[DFT-PBEsol] NbNi₉Ga₂ [P4/mmm, no. 123], +2% biaxial strain in the (001) plane (remark: doubtful: the average over energy may be far from the value at the Fermi level itself, and can even change the other way): electronic density of states near the Fermi level (within about 0.4 eV) = 0.553 states/eV per atom
[HSEsol] Sn₄S₃Se₅ [Cm, no. 8], Cm order with 33% unlike pairs: theoretical bandgap energy = 1.2 eV
[PET-OMat-S+D3(BJ) (machine-learned potential)] Sb2S3 [R-3m]: C44 = 20.98 GPa
[DFT-PBEsol] LaBiO₃ [R3c, no. 161], -1% uniaxial strain along [0001]: total energy per atom referenced to zero strain = 0.347 meV per atom, uniaxial normal stress (compression negative) = -0.450 GPa